Simulation summary

## free-standing (110) slab of tetragonal (P42/nmc) Hf$_{0.5}$Zr$_{0.5}$O$_2$ with 6 cation layers, indexed on a 3.6 × 3.6 × 5.2 Å cell, Hf and Zr in alternate planes, with 2 HF taken up on each face per 26 Å² cell
HSE06 on r2SCAN+rVV10 geometries results
remark: not checked against measurements; the bare film is only metastable; it may have no barrier to the lower form; only metastable
adsorption energy per HF relative to the bare film (negative if favorable): -2.252 eV

## a free-standing (101) film of 8 cation layers cut from polar orthorhombic (Pca21) ZrO2, polar axis c, with 1 × (F⁻ added on the positive face and O replaced by F on the negative face) per 37 Å² cell
r2SCAN on r2SCAN+rVV10 geometries results
remark: not checked against measurements; the bare film is only metastable
ΔE$_{rxn}$ per surface charge pair for bare slab + HF → modified slab + H$_2$O: -4.209 eV

## a free-standing (010) film of 6 cation layers cut from polar orthorhombic (Pca21) HfO2, polar axis c, with 1 × (O added as a peroxide) on each face per 26 Å² cell
one-shot HSE06 on r2SCAN+rVV10 orbitals and geometries results
remark: not checked against measurements; the bare film is only metastable
surface peroxide formation energy E$_f$ per extra O atom (bare slab reference, O$_2$ reservoir, negative if favorable): 0.227 eV
change in ionization potential relative to the bare film (from the bulk VBM, averaged over both surfaces): -0.03 eV